First-principles data

compound & space group & theory & result \\
\hline
CmPS3 & R-3c & r²SCAN+rVV10 & maximum local magnetic moment 6.71 Bohr magnetons; saturation magnetic polarisation J_s 0.00 T; magnitude of the spin polarisation P at the Fermi energy 0.00 %; lowest energy among non-FM spin configurations, referenced to FM -5 meV per magnetic atom \\
Ag2CoGe2Te5 & R-3m & r²SCAN+rVV10 & net spin moment 0.00 Bohr magnetons per atom \\